{"formula": "dissociative electron attachment to gas-phase AsH2(NiPr2) yielding H⁻ and AsH(NiPr2)", "xc": "r2SCAN-D4//ωB97X-D3(BJ)", "remark": "not checked against measurements", "thermochemical threshold energy at 0 K [eV]": 1.95}
{"formula": "gas-phase dissociative electron attachment e⁻ + In(NH2)(NHtBu)2 → In(NH2)(NHtBu) + NHtBu⁻", "xc": "ωB97M-V//ωB97X-D3(BJ)", "remark": "not checked against measurements", "thermochemical threshold energy at 0 K [eV]": 2.13}
{"formula": "gas-phase ion-pair formation e⁻ + Ni(NMe2)2 → Ni(NMe2)⁻ + NMe2⁺ (rearranged) + e⁻", "xc": "ωB97M-V//ωB97X-D3(BJ)", "remark": "not checked against measurements; a ground state's spin is unsure", "thermochemical threshold energy at 0 K [eV]": 7.78}
{"formula": "gas-phase ion-pair formation e⁻ + ZrF(NMe2) → ZrF⁻ + NMe2⁺ (rearranged) + e⁻", "xc": "ωB97M-V//ωB97X-D3(BJ)", "remark": "not checked against measurements; a ground state's spin is unsure", "thermochemical threshold energy at 0 K [eV]": 8.64}
{"formula": "the gas-phase dissociative ionization e⁻ + CoCp(PH3) → CoCp + PH3⁺ + 2 e⁻", "xc": "CCSD(T)//ωB97X-D3(BJ)", "remark": "not checked against measurements; some of this molecule's thresholds have a large triples correction", "thermochemical threshold energy at 0 K [eV]": 11.41}
{"formula": "gas-phase ion-pair formation e⁻ + Ru(NH2)(hfac)(CO)2 → Ru(NH2)(CO)2⁺ + hfac⁻ + e⁻", "case": "hfac: hexafluoroacetylacetonato", "xc": "ωB97M-V//ωB97X-D3(BJ)", "remark": "not checked against measurements; a ground state's spin is unsure", "thermochemical threshold energy at 0 K [eV]": 7.42}
{"formula": "gas-phase ion-pair formation e⁻ + BMe3(OMe2) → BMe2(OMe2)⁺ + CH3⁻ + e⁻", "xc": "CCSD(T)//ωB97X-D3(BJ)", "remark": "not checked against measurements", "thermochemical threshold energy at 0 K [eV]": 8.36}
{"formula": "process e⁻ + CuCl(NH3) → Cu(NH3)⁻ + Cl (DEA, gas phase, product anion as loosely associated fragments)", "xc": "ωB97M-V//ωB97X-D3(BJ)", "remark": "not checked against measurements", "thermochemical threshold energy at 0 K [eV]": 4.20}
{"formula": "the gas-phase dissociative electron attachment e⁻ + ZrH(NHMe)3 → Zr(NHMe)3 + H⁻", "xc": "CCSD(T)//ωB97X-D3(BJ)", "remark": "not checked against measurements", "thermochemical threshold energy at 0 K [eV]": 2.46}
{"formula": "gas-phase dissociative ionization e⁻ + Ru(acac)2(cod) → Ru(acac)2⁺ + cod + 2 e⁻", "case": "acac: acetylacetonato, cod: 1,5-cyclooctadiene", "xc": "ωB97M-V//ωB97X-D3(BJ)", "remark": "not checked against measurements", "thermochemical threshold energy at 0 K [eV]": 8.80}
{"formula": "gas-phase dissociative ionization e⁻ + VCl3(NHtBu) → VCl2(NHtBu) + Cl⁺ + 2 e⁻", "xc": "r2SCAN-D4//ωB97X-D3(BJ)", "remark": "not checked against measurements", "thermochemical threshold energy at 0 K [eV]": 16.78}
{"formula": "the gas-phase ion-pair formation e⁻ + NbF5(PMe3) → NbF5⁻ + PMe3⁺ + e⁻", "xc": "ωB97M-V//ωB97X-D3(BJ)", "remark": "not checked against measurements", "thermochemical threshold energy at 0 K [eV]": 6.97}
{"formula": "gas-phase dissociative electron attachment e⁻ + Cu(allyl)2 → Cu(allyl)⁻ + allyl", "xc": "r2SCAN-D4//ωB97X-D3(BJ)", "remark": "not checked against measurements", "thermochemical threshold energy at 0 K [eV]": 1.01}
{"formula": "gas-phase dissociative electron attachment e⁻ + Nb(iPr)F4 → Nb(iPr)F3⁻ (rearranged) + F", "xc": "PBE0-D3(BJ)//ωB97X-D3(BJ)", "remark": "not checked against measurements; a ground state's spin is unsure", "thermochemical threshold energy at 0 K [eV]": 4.44}
{"formula": "gas-phase ion-pair formation e⁻ + Nb(SiMe3)Cl4 → NbCl4⁻ + SiMe3⁺ + e⁻", "xc": "PBE0-D3(BJ)//ωB97X-D3(BJ)", "remark": "not checked against measurements", "thermochemical threshold energy at 0 K [eV]": 5.26}
{"formula": "gas-phase dissociative ionization e⁻ + Sc(NMe2)2(OH) → Sc(NMe2)2⁺ + OH + 2 e⁻", "xc": "CCSD(T)//ωB97X-D3(BJ)", "remark": "not checked against measurements", "thermochemical threshold energy at 0 K [eV]": 11.03}
{"formula": "gas-phase dissociative electron attachment e⁻ + MgCp(CF3) → Mg(CF3)⁻ + Cp", "xc": "PBE0-D3(BJ)//ωB97X-D3(BJ)", "remark": "not checked against measurements", "thermochemical threshold energy at 0 K [eV]": 2.02}
{"formula": "gas-phase dissociative ionization e⁻ + Cr(CO)4(NMe3) → Cr(CO)3(NMe3)⁺ + CO + 2 e⁻", "xc": "PBE0-D3(BJ)//ωB97X-D3(BJ)", "remark": "not checked against measurements; a ground state's spin is unsure", "thermochemical threshold energy at 0 K [eV]": 7.58}
{"formula": "gas-phase dissociative electron attachment e⁻ + AsH(NEtMe)2 → AsH(NEtMe) + NEtMe⁻", "xc": "r2SCAN-D4//ωB97X-D3(BJ)", "remark": "not checked against measurements", "thermochemical threshold energy at 0 K [eV]": 1.47}
{"formula": "gas-phase ion-pair formation e⁻ + S(NEtMe)2 → S(NEtMe)⁻ + NEtMe⁺ (rearranged) + e⁻", "xc": "PBE0-D3(BJ)//ωB97X-D3(BJ)", "remark": "not checked against measurements", "thermochemical threshold energy at 0 K [eV]": 6.11}
{"formula": "gas-phase dissociative electron attachment e⁻ + YH(NMe2)2 → Y(NMe2)2⁻ + H", "xc": "B2GP-PLYP-D3(BJ)//ωB97X-D3(BJ)", "remark": "not checked against measurements", "thermochemical threshold energy at 0 K [eV]": 2.27}
{"formula": "process e⁻ + GeCl3(O2CH) → GeCl3 + O2CH⁻ (dissociative attachment, gas phase)", "xc": "CCSD(T)//ωB97X-D3(BJ)", "remark": "not checked against measurements", "thermochemical threshold energy at 0 K [eV]": 0.48}
{"formula": "the gas-phase dissociative electron attachment e⁻ + As(OH)(OiPr)2 → As(OiPr)2 + OH⁻", "xc": "r2SCAN-D4//ωB97X-D3(BJ)", "remark": "not checked against measurements", "thermochemical threshold energy at 0 K [eV]": 2.15}
{"formula": "gas-phase dissociative electron attachment e⁻ + ScH(OiPr)2 → Sc(OiPr)2 + H⁻", "xc": "B2GP-PLYP-D3(BJ)//ωB97X-D3(BJ)", "remark": "not checked against measurements", "thermochemical threshold energy at 0 K [eV]": 2.49}
{"formula": "gas-phase dissociative ionization e⁻ + Si(SiMe3)F3 → SiF3⁺ + SiMe3 + 2 e⁻", "xc": "CCSD(T)//ωB97X-D3(BJ)", "remark": "not checked against measurements", "thermochemical threshold energy at 0 K [eV]": 12.84}
{"formula": "the gas-phase dissociative ionization e⁻ + Co(C2Me2)(CO)2(NO) → Co(C2Me2)(CO)2⁺ + NO + 2 e⁻", "case": "C2Me2: 2-butyne", "xc": "B2GP-PLYP-D3(BJ)//ωB97X-D3(BJ)", "remark": "not checked against measurements", "thermochemical threshold energy at 0 K [eV]": 7.65}
{"formula": "the gas-phase dissociative electron attachment e⁻ + WOCl4(py) → WCl4(py)⁻ + O", "case": "py: pyridine", "xc": "PBE0-D3(BJ)//ωB97X-D3(BJ)", "remark": "not checked against measurements", "thermochemical threshold energy at 0 K [eV]": 3.62}
{"formula": "the gas-phase ion-pair formation e⁻ + GeMe3(dmp) → GeMe2(dmp)⁺ + CH3⁻ + e⁻", "case": "dmp: 3-dimethylaminopropyl", "xc": "r2SCAN-D4//ωB97X-D3(BJ)", "remark": "not checked against measurements", "thermochemical threshold energy at 0 K [eV]": 7.40}
{"formula": "EI fragmentation Cr(C6H6)(CO)3 + e⁻ → [C6H6]⁺ + Cr(CO)3 + 2e⁻ (gas phase)", "xc": "B2GP-PLYP-D3(BJ)//ωB97X-D3(BJ)", "remark": "not checked against measurements; the double hybrid and the other functionals disagree; a ground state's spin is unsure", "thermochemical threshold energy at 0 K [eV]": 13.68}
{"formula": "gas-phase dissociative ionization e⁻ + Pt(OH)(dmap) → Pt(dmap)⁺ + OH + 2 e⁻", "case": "dmap: 1-dimethylamino-2-propoxo", "xc": "r2SCAN-D4//ωB97X-D3(BJ)", "remark": "not checked against measurements", "thermochemical threshold energy at 0 K [eV]": 10.38}
{"formula": "gas-phase dissociative electron attachment e⁻ + SbMe2(NEtMe) → SbMe2 + NEtMe⁻", "xc": "CCSD(T)//ωB97X-D3(BJ)", "remark": "not checked against measurements", "thermochemical threshold energy at 0 K [eV]": 1.66}
{"formula": "gas-phase dissociative electron attachment e⁻ + Sc(NEtMe)2(OH) → Sc(NEtMe)2⁻ + OH", "xc": "ωB97M-V//ωB97X-D3(BJ)", "remark": "not checked against measurements", "thermochemical threshold energy at 0 K [eV]": 4.99}